First-principles data

When ZrTiAs$_{2}$ in P$\bar{3}$m1 is calculated with DFT-r2SCAN, the calculated energy gap is 0.00 eV.
When Pb3SnS4 in P4/mmm is calculated with PET-OMat-S (machine-learned potential) (remark: without LO-TO splitting), the top zone-centre optical mode is 217 cm-1.